Simulation summary

Li8SiO6 in P6_3cm, #185, under +4.5% shear between [11-20] and [1-100] | HSE06@PBE | computed VBM–CBM gap: 6.28 eV
CsCl-type LiAu in Pm-3m, +3.6% shear strain between [001] and [110] | GGA-PBEsol | computed VBM–CBM gap: 0.00 eV
In2GaAlS5O in Cm, #8, uniaxial strain ∥ [010]: -2.4% | mBJ | computed VBM–CBM gap: 1.59 eV
W4Nb in R-3m, #166 | GGA-PBEsol | computed VBM–CBM gap: 0.00 eV
ordered W0.5Mo0.5O3 in P4/nmm, #129, P4/nmm-type order, 100% pairs of dissimilar atoms | HSE | computed VBM–CBM gap: 1.24 eV
HfC in R3m, #160 | r²SCAN | computed VBM–CBM gap: 0.95 eV
Hf4TiCN4 in R3m, #160, -1.5% (0001) biaxial strain | GGA-PBE | computed VBM–CBM gap: 0.00 eV
MnFeCo3Pd3 in P4mm, #99, +0.8% (001) biaxial strain | GGA-PBE | computed VBM–CBM gap: 0.00 eV
VReS2Te2 in P-6m2, #187 | HSEsol | computed VBM–CBM gap: 0.00 eV
HfSnSSe3 in P3m1, #156 | PBE+D3(BJ) | computed VBM–CBM gap: 0.23 eV
Cs6OBr4 in R-3c, on the lattice of Cs6OCl4 | DFT-LDA | computed VBM–CBM gap: 2.44 eV
AuSn4 in Ccce, #68, cell parameters taken from NiSn4 | GGA-PBEsol | computed VBM–CBM gap: 0.00 eV